Simulation summary

Task: estimate the r2SCAN meta-GGA result for the (112̄0) surface plane of LaPtAs (P6̄m2) (slab thickness = 4.3 Å).
Answer: average nearest-neighbor distance 2.636 Å, extent of the slab's atomic coordinates along the surface normal 2.624 Å and shortest interatomic distance d_min 2.504 Å

Q: What does r2SCAN+SOC give for LaPt₄Zn₂Al (R3̄m)?
A: The DOS near EF (about ±0.4 eV) is 0.421 states/eV per atom.

Task: estimate the DFT-LDA result for Ca₂Ir₂Ni (Immm).
Answer: DOS near EF (about ±0.2 eV) 0.565 states/eV per atom, Hill-averaged shear modulus GH 49.37 GPa, Hill-averaged Young's modulus 130.4 GPa, Poisson's ratio νH in the Hill approximation 0.320, polycrystalline longitudinal sound velocity 4.473 km/s and polycrystalline shear wave velocity 2.300 km/s

Q: What does r2SCAN+D3(BJ)-ATM give for the (010) surface of RbNa4I5 (C2/m) (6.9 Å film) (remark: doubtful: it includes the strain energy of another functional's geometry)?
A: The specific surface energy is 0.3 J/m².